Calculated properties

Formula, Space group, Functional, Remark, Result, experiment
"P-4m2 AlGaAs2(001) [zincblende (100)] on Pm-3m TlCl(110), fit 3", -, r2SCAN+rVV10 with HSE06 band edges, -, valence offset (film less substrate) 1.73 eV; conduction offset (film less substrate) 1.21 eV, -
ScGe₂ (010) contact to AlSb (100), -, r2SCAN+rVV10 with HSE06 band edges, this method failed a lab check: a barrier's change between two metals on one substrate, electron barrier 0.952 eV; hole barrier 0.602 eV, -
"F-43m BP(111)B on P63/mmc InGaO3(0001), fit 2", -, r2SCAN+rVV10, -, work of separation 2.45 J/m²; shortest distance across 1.35 Å; interface dipole 1.22 eV, -
GeAsSe (001) on top of In₂O₃ (100), -, r2SCAN+rVV10 with HSE06 band edges, -, valence offset (film less substrate) 0.965 eV; conduction offset (film less substrate) 0.639 eV, -
PtTeS/WSe₂ bilayer, -, r2SCAN+rVV10 with HSE06 band edges, "unreliable, as it has next to no gap", electron barrier from the lower sheet into the upper -1.54 eV, -
PtSTe/ZrSeS bilayer, -, HSE06 with r2SCAN's spin-orbit shift, "unreliable, as it has next to no gap", calculated lower sheet's gap 1.38 eV; calculated upper sheet's gap 1.23 eV, -
ScTaO₄ (010) grown on MgSiN₂ (010), -, r2SCAN+rVV10, -, work of separation 2.84 J/m²; shortest distance across 1.68 Å; interface dipole 0.493 eV, -
Cmce BaSiN2(010) on Fm-3m CeO2(110), -, r2SCAN+rVV10 with HSE06 band edges, -, valence offset (film less substrate) 2.15 eV; conduction offset (film less substrate) 2.81 eV, -
LaSe (100) grown on BaSiF₆ (101̄0), -, r2SCAN+rVV10, -, shortest distance across 2.67 Å; interface dipole 0.0601 eV, -
tetragonal ZrO₂ (001) grown on MgO (100), -, r2SCAN+rVV10, -, work of separation 0.917 J/m²; shortest distance across 2.01 Å; interface dipole 1.05 eV, -
Mg (101̄0) grown on Ge₂ON₂ (010), -, r2SCAN+rVV10, -, shortest distance across 2.04 Å; interface dipole -0.886 eV, -
NiSi (001) grown on Ni₂Si (100), -, r2SCAN+rVV10, -, work of separation 3.57 J/m²; shortest distance across 2.17 Å; contact potential -0.00464 eV, -
"KCl (110) grown on Si (110), coincidence cell 2", -, r2SCAN+rVV10, -, work of separation 0.396 J/m²; shortest distance across 2.27 Å; interface dipole -2.52 eV, -
interface between Pt (111) and InTaO₄ (1̄11), -, r2SCAN+rVV10, this method failed a lab check: a work of adhesion's change between two substrates, contact angle 112 degrees, -
"Pt (111) grown on Li₃N (112̄0), coincidence cell 3", -, r2SCAN+rVV10, this method failed a lab check: work of separation, work of separation 2.59 J/m², -
1T'-MoTe₂ (001) contact to PtS₂ (0001), -, r2SCAN+rVV10 with HSE06 band edges, this method failed a lab check: a barrier's change between two metals on one substrate, electron barrier 0.418 eV; hole barrier 0.781 eV, -
"R-3m NaTmS2(10-14) on F-43m GaAs(110), fit 2", -, r2SCAN+rVV10, -, work of separation 0.529 J/m²; shortest distance across 2.48 Å; interface dipole -0.954 eV, -
Ti₅Se₄ (100) grown on rhombohedral BaTiO₃ (112̄0), -, r2SCAN+rVV10, -, shortest distance across 1.87 Å; interface dipole -0.0911 eV, -
"AlInAs₂ (100) [zincblende (110)] on top of Ba₂ZnAs₂ (110), coincidence cell 2", -, r2SCAN+rVV10 with HSE06 band edges, -, valence offset (film less substrate) -0.788 eV; conduction offset (film less substrate) -0.507 eV, -
Li (110) contact to Ca₃SnO (110), -, r2SCAN+rVV10 with HSE06 band edges, this method failed a lab check: a barrier's change between two metals on one substrate, electron barrier 0.281 eV; hole barrier -0.0404 eV, -
Ibam V6Si5(110) on I41/a HfGeO4(103), -, r2SCAN+rVV10, this method failed a lab check: work of separation, work of separation 2.41 J/m², -
Mo₀.₅W₀.₅S₂/MoTe₂ bilayer, -, r2SCAN+rVV10 with HSE06 band edges, -, electron barrier from the lower sheet into the upper -0.240 eV, -
Cr₃C (010) contact to La₂SiO₅ (010), -, r2SCAN+rVV10 with HSE06 band edges, this method failed a lab check: a barrier's change between two metals on one substrate, electron barrier 2.18 eV; hole barrier 4.06 eV, -
"tetragonal BaTiO₃ (100) on top of InP (100), coincidence cell 2", -, r2SCAN+rVV10 with HSE06 band edges, -, valence offset (film less substrate) -2.00 eV; conduction offset (film less substrate) -0.0984 eV, -
Y₂BiO₂ (001) grown on Ce₂N₂Se (011̄1), -, r2SCAN+rVV10, -, shortest distance across 2.28 Å; interface dipole 0.128 eV, -
Cs₂Au₃Bi₄, "Fmmm, orthorhombic", r²SCAN, -, calculated band gap 0.00 eV, -
P-3m1 HfS2(0001) on C2/m MnPS3(001), -, r2SCAN+rVV10, -, work of separation 0.315 J/m²; shortest distance across 3.71 Å; interface dipole 0.134 eV, -
ZrW₂ (111) contact to La₄Ti₃O₁₂ (0001), -, r2SCAN+rVV10 with HSE06 band edges, this method failed a lab check: a barrier's change between two metals on one substrate, electron barrier 0.507 eV; hole barrier 3.99 eV, -
"MgO (100) on top of Ge (111), coincidence cell 2", -, r2SCAN+rVV10 with HSE06 band edges, -, valence offset (film less substrate) -3.22 eV; conduction offset (film less substrate) 2.80 eV, "the interface of Ge with MgO: valence band offset 3.68 eV (Ge's edge is the higher, MgO film on n-type Ge(001), XPS core-level), conduction band offset 3.48 eV (MgO's edge is the higher, from measured valence offset and band gaps 7.83 and 0.67 eV, XPS core-level)"
Si (100) on top of WO₃ (001), -, r2SCAN+rVV10 with HSE06 band edges, -, valence offset (film less substrate) 2.28 eV; conduction offset (film less substrate) 1.73 eV, -
LaLuO₃ (100) grown on ilmenite-type CaSnO₃ (101̄4), -, r2SCAN+rVV10, -, work of separation 2.08 J/m²; shortest distance across 2.07 Å; interface dipole -0.653 eV, -
ScB₂ (101̄1) grown on hexagonal MoTe₂ (0001), -, r2SCAN+rVV10, -, shortest distance across 2.70 Å; interface dipole -0.447 eV, -